Formula & Space group & Case & Theory & Remark & Result & experiment \\
\hline
hcp Au & P63/mmc & - & BLYP & - & mean Fermi speed 13.47 10⁵ m/s; Hill-averaged shear modulus G$_H$ 21.68 GPa; Young's modulus (Voigt–Reuss–Hill average) 61.23 GPa; elastic stiffness constant C$_{11}$ 143.4 GPa; elastic stiffness constant C$_{12}$ 110.3 GPa; elastic stiffness constant C$_{13}$ 92.16 GPa & Au (Fm-3m): shear modulus 27 GPa (polycrystal, pure, annealed); Au (fcc, Fm-3m): Young's modulus 78.5 GPa (hard-drawn metal) \\
orthorhombic Rb$_5$Cl$_3$Br$_2$ & Immm, orthorhombic & - & optB88-vdW & - & atomic volume 37.3 Å³ per atom & - \\
tetragonal MnFeNi$_6$ & P4/mmm, tetragonal & +1.6% [001] uniaxial strain & PET-OMat-S (machine-learned potential) & - & atomic volume 11.2 Å³ per atom & - \\
monoclinic SnGe$_3$O$_8$ & P2, monoclinic & +2% [001] uniaxial strain & rigid-ion Morse (force field) & - & elastic strain energy 4.293 meV/atom; stress along the uniaxial loading direction (positive for tension) 6.854 GPa & - \\
corundum-type Ti$_2$O$_3$ & R$\bar{3}$c, rhombohedral & +1% (0001) biaxial strain & DFT-PBEsol & - & lattice strain perpendicular to the (0001) planes -1.035 % & - \\
orthorhombic Sr$_2$ZrHfO$_6$ & Amm2, orthorhombic & - & HSE06@PBE & - & calculated lowest direct band-gap energy E$_{dir}$ 5.782 eV & - \\
rhombohedral LiSbOSe & R3m, rhombohedral & - & vdW-DF-C09 & - & calculated band gap E$_g$ 1.34 eV & - \\
monoclinic SrZrCo$_4$Ge$_4$ & C2/m, monoclinic & +2.25% (010) biaxial strain & DFT-PBEsol & - & d$_{max}$ from Ge to its first coordination shell 2.643 Å; lattice strain perpendicular to the (010) planes -2.051 % & - \\
HfTiS$_4$ & - & sheet & optB86b-vdW & doubtful & CBM effective mass 0.41 m0 & - \\
trigonal Cd$_2$SSe & P3m1, trigonal & - & GW (G₀W₀@PBE) & - & calculated lowest direct band-gap energy E$_{dir}$ 1.363 eV & - \\
half-Heusler YAuSn & F-43m & - & MACE-MPA-0 (machine-learned potential) & - & Hill-averaged shear modulus G$_H$ 37.21 GPa; Young's modulus (Voigt–Reuss–Hill average) 97.30 GPa; elastic stiffness constant C$_{11}$ 126.5 GPa; elastic stiffness constant C$_{12}$ 63.16 GPa; elastic stiffness constant C$_{44}$ 41.45 GPa; Hill-averaged Poisson ratio 0.308 & - \\
monoclinic FeCo$_3$ & C2/m, monoclinic & - & DFT-r2SCAN & - & DOS near E$_F$ (about ±0.2 eV) 0.689 states/eV per atom; mean Fermi speed 3.910 10⁵ m/s; spin polarisation of the electronic states near the Fermi level -61.92 %; maximum local spin moment 2.856 μ_B & - \\